compound, system, method, ΔE vs. the undeformed cell [meV/atom], mean in-plane stress (σxx + σyy)/2 (negative in compression) [N/m]
GaSe, "sheet, +1% biaxial strain in its plane", PET-OMat-S (machine-learned potential), 1.635, 0.811